Within PBE0-D3(BJ)//ωB97X-D3(BJ), the dissociation of CFClBrI into CClBrI and F in the gas phase (remark: not checked against measurements) is found to have a dissociation energy at 0 K of 4.23 eV. Within CCSD(T)//ωB97X-D3(BJ), gaseous AlCl3(NH3) (name: amminetrichloroaluminium) (remark: not checked against measurements) is found to have a vertical IE of 11.18 eV, an adiabatic ionization energy of 10.45 eV, an electron affinity (vertical) of 0.29 eV, an EA (adiabatic) of 0.43 eV and an anion vertical detachment energy of 0.48 eV. I2 on the bare copper (111) surface (coverage 1.14 per nm², reacted: split into 2 × I (on Cu), 1 I-I bond opened) was studied in vdW-DF2, where its minimum I-Cu distance between adsorbate I and surface Cu equals 2.82 Å. the gas-phase reaction Hf(NMe2)3(OSiMe3) → Hf(NMe2)3 + OSiMe3 was studied in a collision-limit estimate on PBE0-D3(BJ) (remark: not checked against measurements), where its upper-bound log10 k(p→∞) at 200 °C, with k in s⁻¹ equals -43.2, its upper-bound log10 k(p→∞) at 300 °C, with k in s⁻¹ equals -32.3 and its upper-bound log10 k(p→∞) at 400 °C, with k in s⁻¹ equals -24.5. Hᵢ migration in TaC in Fm3̄m, #225 (1 × 10⁵ Pa H₂, excl. tunneling, ideal dilute solution assumed with no compound forming) was studied in RPBE + harmonic transition-state theory on rescaled r2SCAN geometries and vibrations (remark: not checked against measurements), where its log10 P (permeability in atoms/m/s, T = 100 °C) equals -16.1, its log10 P (permeability in atoms/m/s, T = 400 °C) equals -0.3 and its log10 P (permeability in atoms/m/s, T = 800 °C) equals 7.1. The reaction PH3(g) + H* → PH2* + H2(g) (exchange with a surface group; the two bonds swap partners) at a surface Sn atom next to Ge on H/Ge(001)-(2×1) (in-plane supercell area 2.56 nm²) was studied in r2SCAN+rVV10, where its ZPE contribution to the surface reaction barrier Ea, referenced to the adsorbed reactant equals -0.07 eV, its zero-point energy correction to the transition-state energy relative to the separated reactants equals -0.03 eV, its zero-point energy correction to the adsorption energy before reaction equals 0.04 eV and its ZPE correction to the reaction energy, separated reactants → separated products equals -0.08 eV. The etch step (*O)3Si(OH) + H2O(g) → (*O)2Si(OH)2 + *OH (H2O breaking the Si-O back bond) on α-cristobalite SiO₂(101) with 4.9 ≡Si-OH per nm² (one OH per surface Si bearing it) (1.63 nm² slab cell) was studied in ωB97M-V//r2SCAN+rVV10 (remark: not checked against measurements), where its E_ads of the reactant prior to reaction (more negative = stronger binding) equals -0.66 eV, its reaction energy from the separated reactants to the product equals 0.38 eV and its ΔE_rxn (separated reactants → product, most favourable site found) equals -0.12 eV. The reaction C2F3O* → CF3* + CO* at a full inhibitor layer of CF3COOH (bound by CF3COOH → C2OF3* + O* + ½ H2; 3.9 per nm²) on clean Mo(110) surface (in-plane cell area 1.54 nm²) was studied in optB88-vdW//r2SCAN+rVV10 (remark: r2SCAN+rVV10 missed its lab check on layers' densities and losses), where its barrier height equals 1.79 eV. Within r²SCAN, an In atom (bonded to 5 O; 3.40 Å from the defect) at an O vacancy holding two H (charge +2; as one H on metal and a hydroxyl; the missing O was bonded to 1 In and 3 Zn; nearest metals Zn at 1.9 Å, Zn at 2.0 Å, Zn at 2.4 Å, In at 2.6 Å and Ga at 3.1 Å) in amorphous oxide with a metal composition of In:Ga:Zn = 1:1:4 (remark: not checked against measurements; a learned potential made the glass; without the cell's charged background, about 0.2 eV higher per unit of positive charge; with the core hole its sign may differ) is found to have an In 1s BE shift (initial state only) vs. mean In BE of the defect-free film of 0.66 eV and an initial-state contribution to the In 1s binding energy shift, referenced to the same atom with no defect present of 0.01 eV. An O atom (neighbours Ga at 1.85 Å (which has 4 O), Ga at 1.88 Å (4 O), In at 2.11 Å (5 O); 2.6 Å from the defect) at an O vacancy holding one H (charge -1; as H on metal; the missing O was bonded to 2 In and 1 Ga; nearest metals Ga at 2.0 Å, In at 2.6 Å, In at 2.9 Å, Ga at 2.9 Å and Zn at 3.3 Å) in low-density a-InGaZnO₄ (ρ = 5.53 g/cm³) was studied in LAK ΔSCF on r2SCAN geometries (remark: not checked against measurements; a learned potential made the glass; metals trap two of the electrons, and in HSE06 such forms are almost never as stable as charge +1; without the cell's charged background, about 0.2 eV higher per unit of positive charge), where its XPS chemical shift ΔEb of the O 1s level relative to its mean in the defect-free film equals 0.24 eV. LiRhIn₂ in Fm3̄m, #225 was studied in RPBE (remark: not checked against measurements), where its resistivity–mean free path product, constant-λ approximation equals 9.78 ×10⁻¹⁶ Ω m². An O atom (bonded to 1 In and 3 Zn; 3.89 Å from the defect) at an O vacancy (charge 0; the missing O was bonded to 1 In and 3 Zn; nearest metals Zn at 1.4 Å, Zn at 1.8 Å, In at 2.0 Å, Zn at 2.5 Å and Zn at 3.1 Å) in amorphous In-Zn oxide (In:Zn = 1:3) was studied in r²SCAN (remark: such values missed their lab check; a learned potential made the glass; the structure isn't a minimum in HSE06), where its NQCC C_Q for ¹⁷O equals 2.68 MHz and its η (EFG) equals 0.41. the transfer of one hydrogen atom from HCOOH* to the surface, leaving HCOO*, on Ru(0001) initially covered with 1.9 EtCp groups/nm² (slab cell with a surface area of 1.59 nm²) was studied in harmonic transition-state theory on RPBE//rev-vdW-DF2, where its log10 of the rate constant of the forward reaction in s⁻¹ at 200 °C equals 12.4, its log10 of the rate constant of the forward reaction in s⁻¹ at 300 °C equals 12.6, its log10 of the rate constant of the forward reaction in s⁻¹ at 400 °C equals 12.7 and its log10 of the reverse reaction rate per site in s⁻¹ at unit coverages and 300 °C equals 4.0. Within PBE0-D3(BJ)//ωB97X-D3(BJ), gaseous FeI (name: iron monoiodide) (remark: not checked against measurements; a ground state's spin is unsure; probably a little low, as the bonds to iodine come out too short) is found to have an electron affinity (vertical) of 1.62 eV. The reaction Et2S → C4H9S* + H* (by C-H scission, with the H going to the surface's N; Et2S = diethyl sulfide) on bare TiN(100) surface (in-plane cell area 1.16 nm²) was studied in r2SCAN+rVV10 (remark: not checked against measurements), where its energy change of reaction from isolated reactants to adsorbed products equals 0.00 eV. An ordered monolayer of the sulfonic acid C12H26O3S (R-SO3H → RSO3* + H*, R = dodecyl, H* on a surface anion) on clean anatase TiO₂(101) surface was studied in rev-vdW-DF2 (remark: not checked against measurements; a small difference, which magnifies errors), where its grafting energy per additional molecule between grafting densities of 2.58 and 3.45 nm⁻² (negative = favourable) equals -2.2 eV and its grafting energy per additional molecule between grafting densities of 3.45 and 5.17 nm⁻² (negative = favourable) equals -1.9 eV. Within r2SCAN+rVV10 with PBEsol's Born charges and ε∞, perovskite-structured SrTiO₃ ((111) layer, -2% equibiaxial strain, P1̄ monodomain, pc axes a ≤ b ≤ c, constant-strain conditions at 0 K) (remark: this method missed its lab check; functionals disagree over twofold along one direction; omits the quantum motion that keeps real SrTiO3 non-polar) is found to have a smallest eigenvalue of the static dielectric tensor of 195, a middle eigenvalue of ε_static of 225 and a static dielectric constant εs (largest principal component) of 458. a Ge3≡Ge• dangling bond near the Al₂O₃/Ge(001) interface (0.7 Å into the Ge from interface 1, the upper (001) face of Ge against Al2O3, total charge 0, reaction: Ge-H → bare Ge + H in a nearby bond) was studied in r²SCAN (remark: one path at one site in one model; the bonds that change differ from those named; may include a change elsewhere in the stack; not checked against measurements), where its reaction energy, ΔE equals 0.85 eV. gaseous NH2Br (name: bromoamine) was studied in PBE0-D3(BJ)//ωB97X-D3(BJ) (remark: not checked against measurements), where its adiabatic ionization energy equals 9.23 eV, its electron affinity (adiabatic, anion in loosely held pieces) equals 1.55 eV and its VDE (anion optimizes to a loose complex of fragments) equals 3.67 eV. the second transition state in the aqueous cleavage of the Si-O bond of C8H24O4Si4 (SMILES C[Si]1(C)O[Si](C)(C)O[Si:1](C)(C)[O:2][Si](C)(C)O1, between its mapped atoms) by OH⁻ (3 further explicit waters, etchant at 1 mol/L, associative path; at this point: Si-O breaks) was studied in B3LYP-D4/C-PCM, where its length of the Si–O bond to the leaving group equals 2.311 Å and its magnitude of the imaginary wavenumber equals 113 cm^-1. Within HSE, a vacancy of S beside a vacancy of S across the layer in free-standing monolayer 1T-PtS2 (remark: the defect holds the carrier little better than the perfect sheet does; an unsure charge correction; such values missed their lab check) is found to have a charge-state transition level (2+/+) referenced to the VBM of -0.20 eV, a charge-state transition level (2+/+) under the CBM of 2.89 eV and an ε(+2/+1) − E_vac of -7.21 eV. the reaction SiBr3* → SiBr2* + Br* on Si-terminated TaSi2(10-12) was studied in rev-vdW-DF2 (remark: this method missed its lab check), where its reaction barrier measured from the adsorbed reactant equals 0.16 eV. Within GGA-PBEsol, Zr-site As in monoclinic ZrO₂ (net charge -1 e) is found to have an As–O distance (4th nearest O atom) of 2.51 Å, an As–O stretching force constant for the 4th nearest O atom of -1.1 eV/Å², an As–O distance (5th nearest O atom) of 2.53 Å, an As–O stretching force constant for the 5th nearest O atom of -1.5 eV/Å², an As–O distance (6th nearest O atom) of 2.54 Å and an As–O stretching force constant for the 6th nearest O atom of -1.2 eV/Å². the gas-phase reaction InMe3 + HF → InMe2F + CH4 was studied in r2SCAN-D4//PBE0-D3(BJ) (remark: not checked against measurements), where its reaction enthalpy at 298 K equals -127.7 kJ mol⁻¹. Within r²SCAN, GaAs in F4̄3m, #216 (shear plane (110), shear direction [001], remaining stresses zero) is found to have a strain along the plane normal under 21% shear of 1.2 %, a strain along the plane normal under 24.5% shear of 1.9 %, a strain along the plane normal under 28% shear of 3.1 %, a strain along the plane normal under 31.5% shear of 6.0 %, a strain along the plane normal under 33.2% shear of 8.3 % and a strain along the plane normal under 35% shear of 11.8 %. Interstitial H (charge 0; as H on metal; nearest metals Zn at 1.7 Å, Zn at 1.9 Å, Zn at 2.9 Å, Zn at 3.0 Å and Ga at 3.1 Å) in amorphous Ga-Zn oxide (Ga:Zn = 1:2) was studied in r²SCAN (remark: not checked against measurements; a learned potential made the glass; this form is never the stable one in HSE06), where its standard deviation of the full EPR spectrum due to In, Ga and H hyperfine splittings equals 12.1 mT, its rms width of the whole ESR spectrum from In, Ga and H hyperfine coupling with the dominant nucleus omitted equals 1.6 mT and its effective fraction of the ~160-atom cell over which the spin is delocalised (participation ratio) equals 0.053. a freestanding corundum-type Al₂O₃ (α phase, R3̄c) nanosheet with (0001) faces and a thickness of 5 cation layers (indexing cell: 4.8 × 4.8 × 13.0 Å, adsorbates: none) was studied in LDA on r2SCAN+rVV10 geometries (remark: not checked against measurements), where its surface formation energy (mean of both faces) equals 2.03 J m-2, its energy relative to the bulk α (corundum, R-3c) phase equals 495.1 meV per cation and its absolute value of the vacuum-level discontinuity across the film equals 0.01 eV. Within r²SCAN, F at the coincidence boundary between Cu (111) and Ru (0001) (0.72 nm² of interface per solute atom, supercell with 13:12 surface cells, rotation angle 16.1°, in-plane strains in Ru of -2.7% and -2.7%) (remark: this method missed its lab check; an idealized interface, with no sites tried inside the Ru; the conductor would break within itself first) is found to have a Rice-Wang change in work of separation per solute atom, solute on the Cu fracture surface (negative if embrittling) of -1.88 eV and a change in work of separation per area for cleavage that leaves the solute on copper of -0.42 J m-2. the F⁻-mediated aqueous-phase reaction of H2O with the silicon cluster model SiH(SiH₃)₂-SiH₃ that breaks the Si–Si bond (explicit solvation by 3 further H2O, 1 mol dm⁻³ etchant, by an associative mechanism) was studied in r2SCAN-D4/SMD//B3LYP-D4 (remark: this method missed its lab check), where its Gibbs energy change ΔG for forming the prereaction complex from the separated reactants at 25 °C equals 29.2 kJ mol⁻¹, its G(TS1) − ΣG(isolated reactants) at 25 °C (Si–O bond formation and 2 H transfers) equals 103.4 kJ mol⁻¹, its ΔG of the first intermediate (adduct) vs. separated reactants at 25 °C equals 93.8 kJ mol⁻¹, its Gibbs free energy of TS2 (Si–Si bond cleavage) relative to the separated reactants at 25 °C equals 122.1 kJ mol⁻¹, its Gibbs energy of the 2nd intermediate with respect to the infinitely separated reactants at 25 °C (bond ruptured, new group attached to the centre) equals 105.8 kJ mol⁻¹ and its Gibbs free energy change at 25 °C from the separated reactants to the third transition state (3 H transfers) equals 94.5 kJ mol⁻¹. Within ωB97M-V/SMD//B3LYP-D4, the aqueous oxidation of the Si-Ge bond of SiH(GeH3)(OH)-GeH3 (a cluster model of SiGe) by H2O2 (3 further explicit waters, etchant at 1 mol/L, multistep oxidation) (remark: this method missed its lab check) is found to have an electronic energy of the post-reactive complex measured from the reactants at infinite separation of -500.8 kJ mol⁻¹. Within DD-r2SCAN, Hf-site As in baddeleyite-type HfO₂ (spin-polarized, total moment 1 μB at charge state -4 and 0 μB at charge state -5) (remark: it has rearranged away from the named sites; one charge is never the lowest (negative U); such values missed their lab check) is found to have a reorganisation energy λ for q = -4, starting at the q = -5 equilibrium geometry of 0.89 eV, a Huang–Rhys factor on the q = -4 potential energy surface, starting from the q = -5 structure of 33, an effective mode energy in charge state -4, one-dimensional -4/-5 configuration coordinate of 21 meV, a reorganisation energy λ for q = -5, starting at the q = -4 equilibrium geometry of 0.89 eV, a Huang–Rhys factor on the q = -5 potential energy surface, starting from the q = -4 structure of 32 and an effective mode energy in charge state -5, one-dimensional -4/-5 configuration coordinate of 21 meV. fragmentation of the vapor-phase tetrahydrofuran complex BBr₃(C4H8O) on electron capture into Br⁻ and BBr₂(C4H8O) (thf: tetrahydrofuran) was studied in PBE0-D3(BJ)//ωB97X-D3(BJ) (remark: not checked against measurements), where its thermochemical threshold at 0 K equals 0.80 eV.